Calculated properties

We ran r2SCAN+rVV10 on C2H4 adsorbed on bare C54-TiSi2(001) (coverage 0.64 per nm², intact) (remark: the thin slab distorts; the surface is metastable, as it has a lower form) and found that its deformation energy of the surface is 0.28 eV, its deformation energy of the adsorbate is 3.28 eV, its interaction energy of the deformed adsorbate and surface is -5.20 eV, its nonlocal dispersion term of the adsorption energy is -0.24 eV, its zero-point energy change on adsorption is 0.03 eV and its highest harmonic wavenumber of the adsorbate is 3013 cm-1.
When amorphous SiO$_{2}$ bearing 4.1 OH per nm², with adsorbed HCl (molecular adsorption, coverage 0.69 nm⁻²) is calculated with r2SCAN+rVV10 (remark: one small patch, and a learned potential made the glass; the surface is metastable, as it has a lower form), the deformation energy of the surface is 0.08 eV, the deformation energy of the adsorbate is 0.05 eV, the interaction energy of the deformed adsorbate and surface is -0.65 eV, the nonlocal dispersion term of the adsorption energy is -0.09 eV, the zero-point energy change on adsorption is 0.06 eV and the highest harmonic wavenumber of the adsorbate is 2176 cm-1.
We ran r2SCAN+rVV10 on Ge$_{2}$H$_{6}$ adsorbed on the hydroxylated (0001) surface of α-Al$_{2}$O$_{3}$, with 15.3 bridging OH groups per nm² (molecular adsorption, coverage 0.73 nm⁻²) and found that its deformation energy of the surface is 0.00 eV, its deformation energy of the adsorbate is 0.03 eV, its interaction energy of the deformed adsorbate and surface is -0.43 eV and its nonlocal dispersion term of the adsorption energy is -0.25 eV.
We ran r2SCAN+rVV10 on NH3 adsorbed on fluorinated hexagonal La2O3(0001), with 15.0 F per nm² (molecular adsorption, coverage 0.83 nm⁻²) (remark: one of several forms of this termination; the surface is metastable, as it has a lower form) and found that its deformation energy of the surface is 0.07 eV, its deformation energy of the adsorbate is 0.00 eV, its interaction energy of the deformed adsorbate and surface is -1.00 eV, its nonlocal dispersion term of the adsorption energy is -0.10 eV, its zero-point energy change on adsorption is 0.08 eV and its highest harmonic wavenumber of the adsorbate is 3591 cm-1.
When atomic hydrogen on the bare InP(110) surface (adsorbate density 0.68 nm^-2) is calculated with r2SCAN+rVV10, the deformation energy of the surface is 1.25 eV, the interaction energy of the deformed adsorbate and surface is -3.33 eV, the nonlocal dispersion term of the adsorption energy is -0.01 eV, the zero-point energy change on adsorption is 0.22 eV and the highest harmonic wavenumber of the adsorbate is 2351 cm-1.
We ran r2SCAN+rVV10 on SiMe4 adsorbed on bare Cu(111) (coverage 1.14 per nm², intact) and found that its deformation energy of the surface is 0.00 eV, its deformation energy of the adsorbate is 0.01 eV, its interaction energy of the deformed adsorbate and surface is -0.47 eV and its nonlocal dispersion term of the adsorption energy is -0.35 eV.
We ran r2SCAN+rVV10 on AlEt3 adsorbed on Si(100)-(2×1), with one Cl on each dimer atom (coverage 0.85 per nm², intact) (remark: at best metastable, as a reacted form is lower in r2SCAN+rVV10) and found that its deformation energy of the surface is 0.01 eV, its deformation energy of the adsorbate is 0.04 eV, its interaction energy of the deformed adsorbate and surface is -0.60 eV and its nonlocal dispersion term of the adsorption energy is -0.39 eV.
When SiH3(NMe2) adsorbed on a free monolayer of WSe2 (molecular adsorption, coverage 0.66 nm⁻²) is calculated with r2SCAN+rVV10, the deformation energy of the surface is 0.00 eV, the deformation energy of the adsorbate is 0.01 eV, the interaction energy of the deformed adsorbate and surface is -0.45 eV and the nonlocal dispersion term of the adsorption energy is -0.32 eV.
We ran r2SCAN+rVV10 on oxygen adatom on chlorine-terminated germanium (100)-(2×1) with one chlorine atom on each dimer atom (adsorbate density 0.78 nm^-2) (remark: a bond of the surface opens) and found that its deformation energy of the surface is 0.89 eV, its interaction energy of the deformed adsorbate and surface is -6.36 eV, its nonlocal dispersion term of the adsorption energy is -0.11 eV, its zero-point energy change on adsorption is 0.08 eV and its highest harmonic wavenumber of the adsorbate is 801 cm-1.
When tricarbonyl(2,3-dimethylbutadiene)ruthenium adsorbed on bare RuO2(110) (coverage 0.85 per nm², intact) is calculated with r2SCAN+rVV10 (remark: the slab's magnetism is unchecked; the slab's magnetism is probably much exaggerated), the deformation energy of the surface is 2.65 eV, the deformation energy of the adsorbate is 5.64 eV, the interaction energy of the deformed adsorbate and surface is -10.84 eV and the nonlocal dispersion term of the adsorption energy is -0.77 eV.
When C2H5SH adsorbed on bare W(110) (molecular adsorption, coverage 0.88 nm⁻²) is calculated with r2SCAN+rVV10 (remark: at best metastable, as a reacted form is lower in r2SCAN+rVV10), the deformation energy of the surface is 0.11 eV, the deformation energy of the adsorbate is 0.03 eV, the interaction energy of the deformed adsorbate and surface is -2.16 eV and the nonlocal dispersion term of the adsorption energy is -0.40 eV.
We ran r2SCAN+rVV10 on Ti(OiPr)4 adsorbed on bare Ru(0001) (molecular adsorption, coverage 0.63 nm⁻²) and found that its deformation energy of the surface is 0.26 eV, its deformation energy of the adsorbate is 0.75 eV, its interaction energy of the deformed adsorbate and surface is -4.31 eV and its nonlocal dispersion term of the adsorption energy is -1.46 eV.
When SiMe3(NMe2) adsorbed on bare β-Mo2N(001) (molecular adsorption, coverage 0.69 nm⁻²) is calculated with r2SCAN+rVV10 (remark: the surface is metastable, as it has a lower form), the deformation energy of the surface is 0.15 eV, the deformation energy of the adsorbate is 0.34 eV, the interaction energy of the deformed adsorbate and surface is -2.12 eV and the nonlocal dispersion term of the adsorption energy is -0.76 eV.
When adsorbed AlCl3 on an unsupported WS2 monolayer (adsorbed without dissociation, 0.72/nm²) is calculated with r2SCAN+rVV10, the deformation energy of the surface is 0.02 eV, the deformation energy of the adsorbate is 0.28 eV, the interaction energy of the deformed adsorbate and surface is -1.02 eV, the nonlocal dispersion term of the adsorption energy is -0.36 eV, the zero-point energy change on adsorption is 0.02 eV and the highest harmonic wavenumber of the adsorbate is 573 cm-1.
When Mo(C$_{6}$H$_{6}$)$_{2}$ on TiN(111) covered by a full layer of O at the positions the next N atoms would take (molecular adsorption, coverage 1.08 nm⁻²) is calculated with r2SCAN+rVV10 (remark: an idealized termination), the deformation energy of the surface is 0.09 eV, the deformation energy of the adsorbate is 0.01 eV, the interaction energy of the deformed adsorbate and surface is -1.49 eV and the nonlocal dispersion term of the adsorption energy is -0.54 eV.
When octafluorocyclobutane adsorbed on bare Ti(0001) (coverage 0.84 per nm², intact) is calculated with r2SCAN+rVV10 (remark: the slab's magnetism is unchecked; the slab's magnetism is probably much exaggerated; at best metastable, as a reacted form is lower in r2SCAN+rVV10), the deformation energy of the surface is 0.00 eV, the deformation energy of the adsorbate is 0.00 eV, the interaction energy of the deformed adsorbate and surface is -0.31 eV and the nonlocal dispersion term of the adsorption energy is -0.26 eV.
When trisilylamine adsorbed on bare Cu2O(111) (coverage 0.81 per nm², intact) is calculated with r2SCAN+rVV10 (remark: partly dissociated, with a bond stretched by over 18%; the surface is metastable, as it has a lower form; at best metastable, as a reacted form is lower in r2SCAN+rVV10), the deformation energy of the surface is 1.75 eV, the deformation energy of the adsorbate is 2.76 eV, the interaction energy of the deformed adsorbate and surface is -6.16 eV and the nonlocal dispersion term of the adsorption energy is -0.47 eV.
When OH on fluorinated m-HfO$_{2}$(001) (7.6 bridging F/nm²) (molecular adsorption, coverage 0.95 nm⁻²) is calculated with r2SCAN+rVV10 (remark: one of several forms of this termination; the surface is metastable, as it has a lower form), the deformation energy of the surface is 0.37 eV, the deformation energy of the adsorbate is 0.01 eV, the interaction energy of the deformed adsorbate and surface is -1.77 eV, the nonlocal dispersion term of the adsorption energy is -0.12 eV, the zero-point energy change on adsorption is 0.12 eV and the highest harmonic wavenumber of the adsorbate is 3776 cm-1.
When XeF$_{2}$ adsorbed on a bare amorphous InGaZnO$_{4}$ slab (molecular adsorption, coverage 0.86 nm⁻²) is calculated with r2SCAN+rVV10 (remark: one small patch, and a learned potential made the glass; at best metastable, as a reacted form is lower in r2SCAN+rVV10), the deformation energy of the surface is 0.11 eV, the deformation energy of the adsorbate is 0.06 eV, the interaction energy of the deformed adsorbate and surface is -1.26 eV, the nonlocal dispersion term of the adsorption energy is -0.32 eV, the zero-point energy change on adsorption is 0.02 eV and the highest harmonic wavenumber of the adsorbate is 483 cm-1.
We ran r2SCAN+rVV10 on HF on Ir(111) bearing a (2×2) quarter layer of O at fcc sites (molecular adsorption, coverage 0.98 nm⁻²) (remark: at best metastable, as a reacted form is lower in r2SCAN+rVV10) and found that its deformation energy of the surface is 0.04 eV, its deformation energy of the adsorbate is 0.01 eV, its interaction energy of the deformed adsorbate and surface is -0.44 eV, its nonlocal dispersion term of the adsorption energy is -0.12 eV, its zero-point energy change on adsorption is 0.06 eV and its highest harmonic wavenumber of the adsorbate is 3709 cm-1.
When adsorbed SF$_{6}$ on β-Si$_{3}$N$_{4}$(0001) terminated with 6.0 F plus 6.0 NH per nm² (molecular adsorption, coverage 0.67 nm⁻²) is calculated with r2SCAN+rVV10, the deformation energy of the surface is 0.00 eV, the deformation energy of the adsorbate is 0.01 eV, the interaction energy of the deformed adsorbate and surface is -0.32 eV and the nonlocal dispersion term of the adsorption energy is -0.23 eV.
We ran r2SCAN+rVV10 on EtCOOH adsorbed on Mo(110), with half a layer of O in threefold hollows (2×1) (molecular adsorption, coverage 0.89 nm⁻²) and found that its deformation energy of the surface is 0.15 eV, its deformation energy of the adsorbate is 0.38 eV, its interaction energy of the deformed adsorbate and surface is -2.07 eV and its nonlocal dispersion term of the adsorption energy is -0.43 eV.
When SiH2(NEt2)2 adsorbed on a free sheet of graphene (molecular adsorption, coverage 0.77 nm⁻²) is calculated with r2SCAN+rVV10, the deformation energy of the surface is 0.00 eV, the deformation energy of the adsorbate is 0.01 eV, the interaction energy of the deformed adsorbate and surface is -0.65 eV and the nonlocal dispersion term of the adsorption energy is -0.47 eV.
When SiH(NMe2)3 adsorbed on θ-TaN(0001), with a full layer of NH in the places of the next N (molecular adsorption, coverage 1.12 nm⁻²) is calculated with r2SCAN+rVV10 (remark: an idealized termination), the deformation energy of the surface is 0.01 eV, the deformation energy of the adsorbate is 0.03 eV, the interaction energy of the deformed adsorbate and surface is -0.73 eV and the nonlocal dispersion term of the adsorption energy is -0.58 eV.